formula & space group & case & method & remark & result \\
\hline
NiSi & Pnma & Be on Si's site, rich limits set by the pure elements or spontaneous vacancies, ignoring other compounds & PBEsol on r2SCAN geometries & not checked against measurements & solution energy of Be under Ni-rich conditions, relative to bulk Be -0.57 eV; solution energy of Be under Si-rich conditions, relative to bulk Be 0.61 eV \\
cubic Au & Fm-3m & interstitial B (B_i), most stable site, B next to 6 Au, B taken from α-rhombohedral B & DFT (r2SCAN) & this method missed its lab check on heats of solution & dissolution energy neglecting zero-point vibrations 1.91 eV \\
VN & P-6m2 & interstitial Fe & PBEsol on r2SCAN geometries & not checked against measurements & solution energy of Fe relative to bulk Fe 7.50 eV \\
cubic Ni3Si & Pm-3m & V_Si–P complex, P next to 12 Ni, including the vacancy's formation, P taken from P2 gas, removed Si referred to the pure element & RPBE on rescaled r2SCAN geometries & not checked against measurements & dissolution energy neglecting zero-point vibrations 0.03 eV; E_sol incl. r2SCAN ZPE 0.05 eV \\